Simulation summary

Crystal & Symmetry & System & Method & Remark & Engineering shear strain γ_m corresponding to the stress maximum [%] \\
\hline
hafnium monocarbide (HfC) & Fm-3m, No. 225 & shear plane (111), shear direction [11-2], remaining stresses zero & DFT (PBEsol) & not checked against measurements; in r2SCAN an instability sets in before the peak & 42 \\
CuBe & Pm-3m & in shear on (110) along [001], other stresses relaxed & DFT (PBEsol) & not checked against measurements; in r2SCAN an instability sets in before the peak & 24.5 \\
silicon (Si) & P63/mmc, No. 194 & hexagonal-diamond structure, in shear on (10-10) along [-12-10], other stresses relaxed & DFT (PBEsol) & not checked against measurements & 21 \\
tantalum mononitride (TaN) & P-62m, No. 189 & ε structure, shear loading along [0001] on (01-10), remaining stress components relaxed to zero & DFT (r2SCAN) & not checked against measurements; in r2SCAN an instability sets in before the peak & 24.5 \\